(110)-oriented V5RhPt4 surface (space group P4/mmm, no. 123), 7.6 Å film by DFT-r2SCAN → surface energy σ 2.87 J/m²
Ti3CrN4 (space group R-3m, no. 166) by DFT-PBEsol → total magnetic moment per atom 0.25 μB per atom
YMnCrSi2 (space group I-4m2, no. 119), neutral C interstitial defect, 25-atom cell, from the pure elements by TM (remark: doubtful: it includes the strain energy of another functional's geometry) → formation energy E_f 0.41 eV
Ra2PbTeO6 (space group Fm-3m, no. 225) by PET-MAD-S 1.6 (machine-learned potential) → V/N 17.0 Å^3/atom